First-principles data

When HfTiMnRu (F-43m) is calculated with r²SCAN, the CIELAB lightness L* is 77, the a* (CIELAB colour) is -1, the colour coordinate b* is 0.00 and the C*ab is 1.
We ran r²SCAN on Y6P3TeSe2 (C2/m) and found that its imaginary part of the interband dielectric function at 3 eV is 6.1 and its imaginary part of the interband dielectric function at 5 eV is 9.1.
When Sr3Ag2Fe2O5Se2 (I4/mmm) is calculated with r²SCAN, the largest sphere-integrated spin magnetic moment is 3.59 μ_B.
When Zr2CoCuGe2 (P3m1) is calculated with r²SCAN, the Fermi-level density of states is 0.11 per eV per atom.
When K3Cu3Th2S7 (Cmcm) is calculated with r²SCAN, the electron effective mass me* along the a direction is 0.74 m_0, the b-axis electron effective mass is 1.2 m_0 and the electron effective mass along c is 20 m_0.
We ran r²SCAN on Zr11Pt4Zn9 (Cmmm) and found that its shortest Zr–Pt distance is 2.70 Å, its first-neighbor distance r(Zn–Zn) is 2.78 Å, its shortest Pt–Zn distance is 2.83 Å and its shortest Zr–Zn distance is 2.85 Å.
When In2SnMoO8 (Cmmm) is calculated with r²SCAN, the modulus of rigidity (G) is 77.7 GPa, the Young's modulus of elasticity is 205 GPa, the Poisson ratio (ν) is 0.32, the calculated density is 6.43 g/cm³, the bulk modulus B is 178 GPa and the universal elastic anisotropy index is 2.3.
We ran r²SCAN on V4GaC2 (Cmcm) and found that its Bader volume averaged over V sites is 9.6 Å3, its Bader volume averaged over Ga sites is 17.7 Å3 and its Bader volume averaged over C sites is 11.2 Å3.
We ran r²SCAN on Ti4Ga3 (P6/mmm) and found that its reflectance at 450 nm is 51 %, its reflectance at 550 nm is 54 %, its reflectance at 633 nm is 57 % and its reflectance at 650 nm is 58 %.
We ran r²SCAN on SrCu2AlSi (Imm2) and found that its B0 is 80 GPa.
When ScAu6Zn6 (Immm) is calculated with r²SCAN, the first-neighbor distance r(Zn–Zn) is 2.59 Å, the shortest Au–Zn distance is 2.67 Å and the shortest Sc–Au distance is 2.94 Å.
When BaSn(OH)6 (P2_1/c) is calculated with r²SCAN, the effective mass of electrons is 0.48 m_0.
We ran r²SCAN on Mg2Pt4Si3 (Cmce) and found that its DOS at EF with SOC is 0.33 per eV per atom and its atomization energy per atom with SOC is 4.98 eV/atom.
We ran r2SCAN+U on Mn2(SO4)(OH)2 (C2/c) and found that its stiffness matrix element C44 is 40.6 GPa, its stiffness matrix element C55 is 34.2 GPa, its stiffness matrix element C66 is 33.6 GPa, its stiffness matrix element C15 is 6.4 GPa, its stiffness matrix element C25 is -2.2 GPa and its stiffness matrix element C35 is 16.3 GPa.
We ran r2SCAN+rVV10 on FeV5Te12 (P2_1/m) and found that its magnetic polarization J is 0.23 T and its Fermi-level spin polarization is 16 %.
We ran r2SCAN+U+rVV10 on CuIBr (P2_1/c) and found that its formation energy per atom is -0.30 eV/atom.
When Ni6Be5B (Cmmm) is calculated with r²SCAN, the unscreened plasma frequency is 6.16 eV, the Fermi velocity vF (rms) is 5.77 ×10⁵ m/s, the product of electrical resistivity ρ and carrier mean free path λ is 8.35 ×10⁻¹⁶ Ω m², the smallest principal plasma frequency is 6.02 eV, the maximum plasma energy ħω_p is 6.31 eV and the ρλ product along the best axis is 7.72 ×10⁻¹⁶ Ω m².
When ZrCuSi (P4/nmm) is calculated with r²SCAN, the Bader volume averaged over Zr sites is 15.1 Å3, the Bader volume averaged over Cu sites is 12.7 Å3 and the Bader volume averaged over Si sites is 18.9 Å3.
When NpIClF (R3m) is calculated with r2SCAN+rVV10, the formation energy per atom is -2.73 eV/atom.
When RbNaCdSe2 (P3m1) is calculated with HSE06, the calculated bandgap energy is 1.64 eV.
We ran r²SCAN on Y12MgCo5 (Immm) and found that its Fermi-level density of states is 0.76 per eV per atom.
When LaCo2Ga5 (Immm) is calculated with r²SCAN, the Fermi-level density of states is 0.49 per eV per atom.
We ran r²SCAN on V2GaN (R3m) and found that its N 2p orbital occupancy per atom is 4.1 and its centroid of the occupied N 2p PDOS (EF = 0) is -6.57 eV.
We ran r²SCAN on Fe5Ga3 (Cmmm) and found that its Fermi-level density of states is 0.36 per eV per atom.